Computed values

hybrid DFT (HSE06) run on monoclinic Ag2YLaTe4 in #4 finished: mean distance from Y to its 9 nearest neighbours = 3.332 Å, mean distance from La to its 9 nearest neighbours = 3.381 Å